MnAs2O6 (P-31m, trigonal), temp. 300 K by r2SCAN+U → lattice thermal conductivity 14 W/m-K, isotopically pure κ_ph 14 W/m-K, lattice contribution to the thermal conductivity with 100 nm grains 9.8 W/m-K, lattice heat diffusivity 5.3 mm²/s, heat capacity at constant volume (C_v) 2.73 MJ/(m³ K), heat-capacity-weighted phonon–phonon linewidth in per cent of frequency 1.0
IrCuSr3O6 (C2/c, monoclinic), temp. 300 K by r2SCAN meta-GGA → lattice thermal conductivity 4.7 W/m-K, isotopically pure κ_ph 4.7 W/m-K, lattice contribution to the thermal conductivity with 100 nm grains 3.4 W/m-K, lattice heat diffusivity 1.9 mm²/s, heat capacity at constant volume (C_v) 2.50 MJ/(m³ K), heat-capacity-weighted phonon–phonon linewidth in per cent of frequency 1.9
Ag3Sm2CsTe5 (Cmcm, orthorhombic), temp. 300 K by r2SCAN+rVV10 → lattice thermal conductivity (κ_l) along [100] 0.98 W/m-K, lattice thermal conductivity κ_l in the b direction 0.58 W/m-K, κ_lat (c axis) 0.71 W/m-K
Al2Zn2S5 (P21, monoclinic), temp. 300 K by r2SCAN meta-GGA → lattice thermal conductivity 8.9 W/m-K, isotopically pure κ_ph 9.0 W/m-K, lattice contribution to the thermal conductivity with 100 nm grains 3.3 W/m-K, lattice heat diffusivity 5.2 mm²/s, heat capacity at constant volume (C_v) 1.72 MJ/(m³ K), heat-capacity-weighted phonon–phonon linewidth in per cent of frequency 1.1
TiGeO4 (Cmmm, orthorhombic), temp. 600 K by r2SCAN meta-GGA → lattice thermal conductivity (κ_l) along [100] 5.9 W/m-K, lattice thermal conductivity κ_l in the b direction 7.5 W/m-K, κ_lat (c axis) 13 W/m-K
Nd2O2Te (neodymium oxytelluride) (I4/mmm, tetragonal), temp. 300 K by r2SCAN meta-GGA → lattice thermal conductivity 7.1 W/m-K, isotopically pure κ_ph 7.2 W/m-K, lattice contribution to the thermal conductivity with 100 nm grains 5.4 W/m-K, lattice heat diffusivity 4.2 mm²/s, heat capacity at constant volume (C_v) 1.69 MJ/(m³ K), heat-capacity-weighted phonon–phonon linewidth in per cent of frequency 1.3
Hf3CeO8 (P1, triclinic), temp. 300 K by r2SCAN meta-GGA → lattice thermal conductivity 5.0 W/m-K, isotopically pure κ_ph 5.1 W/m-K, lattice contribution to the thermal conductivity with 100 nm grains 3.7 W/m-K, lattice heat diffusivity 1.8 mm²/s, heat capacity at constant volume (C_v) 2.73 MJ/(m³ K), heat-capacity-weighted phonon–phonon linewidth in per cent of frequency 2.5
IrSc3O6 (R-3, rhombohedral), temp. 300 K by r2SCAN meta-GGA → lattice thermal conductivity 12 W/m-K, isotopically pure κ_ph 12 W/m-K, lattice contribution to the thermal conductivity with 100 nm grains 6.7 W/m-K, lattice heat diffusivity 4.3 mm²/s, heat capacity at constant volume (C_v) 2.68 MJ/(m³ K), heat-capacity-weighted phonon–phonon linewidth in per cent of frequency 1.2
Au2CuPS4 (P1, triclinic), temp. 300 K by r2SCAN meta-GGA → lattice thermal conductivity 0.68 W/m-K, isotopically pure κ_ph 0.68 W/m-K, lattice contribution to the thermal conductivity with 100 nm grains 0.52 W/m-K, lattice heat diffusivity 0.38 mm²/s, heat capacity at constant volume (C_v) 1.81 MJ/(m³ K), heat-capacity-weighted phonon–phonon linewidth in per cent of frequency 7.1
RuCoSr2O6 (C2/m, monoclinic), temp. 600 K by r2SCAN+U → lattice thermal conductivity 2.4 W/m-K, isotopically pure κ_ph 2.4 W/m-K, lattice contribution to the thermal conductivity with 100 nm grains 2.2 W/m-K, lattice heat diffusivity 0.73 mm²/s, heat capacity at constant volume (C_v) 3.26 MJ/(m³ K), heat-capacity-weighted phonon–phonon linewidth in per cent of frequency 6.3
Ba2Nb2O7 (Cmc21), at 600 K by r2SCAN meta-GGA → lattice thermal conductivity 1.7 W/m-K, isotopically pure κ_ph 1.7 W/m-K, lattice contribution to the thermal conductivity with 100 nm grains 1.6 W/m-K, lattice heat diffusivity 0.65 mm²/s, heat capacity at constant volume (C_v) 2.58 MJ/(m³ K), heat-capacity-weighted phonon–phonon linewidth in per cent of frequency 7.4
AlBaSi5O2N7 (P1, triclinic), temp. 300 K by r2SCAN meta-GGA → lattice thermal conductivity (κ_l) along [100] 7.9 W/m-K, lattice thermal conductivity κ_l in the b direction 6.6 W/m-K, κ_lat (c axis) 6.4 W/m-K